Computed values

With PBEsol, we obtain for CsCl₃ (R3̄m, #166) a frequency of the lowest Γ-point optical mode (negative values denote imaginary frequencies) of 39.71 cm⁻¹, an average high-frequency dielectric constant of 2.421, an orientationally averaged refractive index in the long-wavelength limit of 1.556 and an optical birefringence (extraordinary minus ordinary) of 0.452. With SCAN, we obtain for PtHfO₄ (I4₁md, #109) an electron effective mass of 1.00 m0. Calculations on Zn₂Hg₂SSe₃ (R3m, #160) with Stillinger-Weber (force field) yield a C44 of 21.00 GPa, a polycrystalline Poisson's ratio ν (Hill average) of 0.332, a speed of sound (longitudinal, polycrystalline) of 3.765 km s⁻¹, an isotropic aggregate VS of 1.889 km s⁻¹ and a Debye temperature from elastic wave velocities of 217.1 K. With r2SCAN, we obtain for CdMnSe2 (Cm) (+1.6% biaxial strain in the (001) plane) a longest center-to-vertex distance in the Mn coordination polyhedron of 2.592 Å and a lattice strain perpendicular to the (001) planes of -1.326 %. Calculations on CrOF₂ (C2/c, #15) with r2SCAN yield a volume per atom of 11.3 A^3/atom. Calculations on wurtzite cadmium oxide (P6₃mc, #186) with PET-OMat-S (machine-learned potential) yield a frequency of the lowest Γ-point optical mode (negative values denote imaginary frequencies) of 65.58 cm⁻¹. With PBEsol, we obtain for Cr₂CdGeO₆ (R3, #146) a frequency of the lowest Γ-point optical mode (negative values denote imaginary frequencies) of 112.6 cm⁻¹. With PBEsol, we obtain for Au₃Mn₂ (I4/mmm, #139) a D(E) averaged from about 0.2 eV below to about 0.2 eV above EF of 0.441 states/eV per atom, a spin polarization P close to the Fermi level of -27.70 %, a maximum local spin moment of 3.792 μB and an orbital magnetic moment of the most magnetic element of -0.008 μB.